Computed values

| Compound | Symmetry | Case | Method | Result |
|---|---|---|---|---|
| TiB2 (titanium boride) | P6/mmm | substitutional Fe on the B site (Fe(B)) | PBEsol on r2SCAN geometries | atomic magnetic moment of iron 0 μ_B |
| NbSi2 (niobium silicide) | P6222 | Fe(i) diffusion | PBEsol on r2SCAN geometries | local magnetic moment on Fe in the most stable configuration 0 μ_B |
| Mo3Si | Pm-3n | Fe migration by the vacancy mechanism, on Mo's site, paired with a vacancy of Mo | optB86b-vdW on r2SCAN geometries | μ(Fe) at the transition state 1.00 μ_B |
| TaSi2 | P6222 | Fe migration by the vacancy mechanism, on Ta's site, paired with a vacancy of Ta | RPBE on r2SCAN geometries | μ(Fe) at the transition state 0.28 μ_B |
| TaC | Fm-3m | Fe migration by the vacancy mechanism, on Ta's site, paired with a vacancy of Ta | PBEsol on r2SCAN geometries | μ(Fe) at the transition state 1.43 μ_B |